La3Ti2N6 (I4/mmm) | anisotropic Eliashberg theory in r2SCAN | superconducting transition temperature from anisotropic Eliashberg theory in r2SCAN, including any correction for spin-orbit coupling 0.0 K
cherepanovite (RhAs) | anisotropic Eliashberg theory in r2SCAN | superconducting transition temperature from anisotropic Eliashberg theory in r2SCAN, including any correction for spin-orbit coupling 0.6 K
anti-CdI2-type Ti2O | anisotropic Eliashberg theory in r2SCAN | superconducting transition temperature from anisotropic Eliashberg theory in r2SCAN, including any correction for spin-orbit coupling 0.0 K
orthorhombic Nb3BeC (Cmcm) | anisotropic Eliashberg theory in r2SCAN | superconducting transition temperature from anisotropic Eliashberg theory in r2SCAN, including any correction for spin-orbit coupling 0.2 K
orthorhombic Ti2Zn3Al3 (Pmmm) | anisotropic Eliashberg theory in r2SCAN | superconducting transition temperature from anisotropic Eliashberg theory in r2SCAN, including any correction for spin-orbit coupling 0.0 K
tetragonal CuAl2Se4 (I-4), spin-orbit: if heavy | anisotropic Eliashberg theory in r2SCAN | superconducting transition temperature from anisotropic Eliashberg theory in r2SCAN, including any correction for spin-orbit coupling 1.2 K
hexagonal Ti3C2P (P6_3/mmc) | anisotropic Eliashberg theory in r2SCAN | superconducting transition temperature from anisotropic Eliashberg theory in r2SCAN, including any correction for spin-orbit coupling 0.5 K
tetragonal TiMo2B2 (P4/mbm) | anisotropic Eliashberg theory in r2SCAN | superconducting transition temperature from anisotropic Eliashberg theory in r2SCAN, including any correction for spin-orbit coupling 0.0 K
CoGa3 (P42/mnm) | anisotropic Eliashberg theory in r2SCAN | superconducting transition temperature from anisotropic Eliashberg theory in r2SCAN, including any correction for spin-orbit coupling 0.6 K
MnP-type PdGe | anisotropic Eliashberg theory in r2SCAN | superconducting transition temperature from anisotropic Eliashberg theory in r2SCAN, including any correction for spin-orbit coupling 0.0 K
tetragonal Tc2Si (I4/mmm) | anisotropic Eliashberg theory in r2SCAN | superconducting transition temperature from anisotropic Eliashberg theory in r2SCAN, including any correction for spin-orbit coupling 1.3 K
orthorhombic Ni5Al6 (Immm) | anisotropic Eliashberg theory in r2SCAN | superconducting transition temperature from anisotropic Eliashberg theory in r2SCAN, including any correction for spin-orbit coupling 0.0 K
orthorhombic LiBa4Ag3 (Pmm2) | anisotropic Eliashberg theory in r2SCAN | superconducting transition temperature from anisotropic Eliashberg theory in r2SCAN, including any correction for spin-orbit coupling 0.0 K
tetragonal TiVN (P4/nmm) | anisotropic Eliashberg theory in r2SCAN | superconducting transition temperature from anisotropic Eliashberg theory in r2SCAN, including any correction for spin-orbit coupling 2.8 K
rhombohedral Sc5Zr3N8 (R-3m) | anisotropic Eliashberg theory in r2SCAN | superconducting transition temperature from anisotropic Eliashberg theory in r2SCAN, including any correction for spin-orbit coupling 0.5 K
orthorhombic Y3Mg5 (Cmmm) | anisotropic Eliashberg theory in r2SCAN | superconducting transition temperature from anisotropic Eliashberg theory in r2SCAN, including any correction for spin-orbit coupling 0.0 K